Computed values

| Compound | Symmetry | System | Theory | Result |
|---|---|---|---|---|
| Nb₂InC MAX phase(101̄1) | - | outermost layer a half layer of C, subsurface In | r2SCAN meta-GGA | out-of-plane displacement of outer carbon atoms (positive away from the slab centre) -0.27 Å |
| SrGa₂Se₄(011) | Cccm | outermost layer 2 Se, subsurface Ga | r2SCAN+rVV10 | out-of-plane displacement of outer selenium atoms (positive away from the slab centre) 0.09 Å |
| steedeite (NaMn₂H₂Si₃BO₁₁) | - | (011̄) face, outermost layer O, subsurface H (out of HO), O, H, O (out of HO) and SiO | r2SCAN+U | out-of-plane displacement of outer oxygen atoms (positive away from the slab centre) -0.03 Å |
| SmCuP2 | I4/mmm | (105) surface, ending in half a plane of P over Cu | r2SCAN meta-GGA | out-of-plane displacement of outer phosphorus atoms (positive away from the slab centre) -0.10 Å |
| Mg₂RhZn(001) | Cmcm | outermost layer a half layer of Zn, subsurface Mg₂Rh | r2SCAN meta-GGA | out-of-plane displacement of outer zinc atoms (positive away from the slab centre) 0.78 Å |
| MgAlON(010) | Pca2₁ | outermost layer MgO, subsurface AlN | r2SCAN meta-GGA | out-of-plane displacement of outer oxygen atoms (positive away from the slab centre) -0.02 Å; out-of-plane displacement of outer magnesium atoms (positive away from the slab centre) -0.14 Å |
| GaZr2(PO4)3 | R-3c | (01-12) surface, ending in half a plane of GaO2 over PO2 | r2SCAN meta-GGA | out-of-plane displacement of outer oxygen atoms (positive away from the slab centre) -0.02 Å; out-of-plane displacement of outer gallium atoms (positive away from the slab centre) 0.55 Å |
| C₄H₈K₂N₄NiO₁₀(001) | P2₁/c | outermost layer H (out of H₂ON), subsurface HO, a half layer of O, a half layer of O, N, K, HON (out of H₂ON) and C | r2SCAN+U+rVV10 | out-of-plane displacement of outer hydrogen atoms (positive away from the slab centre) -0.51 Å |
| ordered Sr₀.₀₆₂₅Ca₀.₉₃₇₅(114) | P4/mmm | outermost layer SrCa₁₅, subsurface SrCa₁₅ | r2SCAN meta-GGA | out-of-plane displacement of outer calcium atoms (positive away from the slab centre) -0.08 Å; out-of-plane displacement of outer strontium atoms (positive away from the slab centre) 0.13 Å |
| MnFe₃Al₂(110) | Cmmm | outermost layer a half layer of Fe, subsurface Al, Fe and Mn | r2SCAN meta-GGA | out-of-plane displacement of outer iron atoms (positive away from the slab centre) -0.21 Å |
| TmRuGe | Pnma | (001) surface, ending in Tm over Ge | r2SCAN meta-GGA | out-of-plane displacement of outer thulium atoms (positive away from the slab centre) -0.18 Å |
| Sr2Pd3P3 | Immm | (100) surface, ending in Sr2Pd3P3 over Sr2Pd3P3 | r2SCAN meta-GGA | out-of-plane displacement of outer strontium atoms (positive away from the slab centre) -0.01 Å |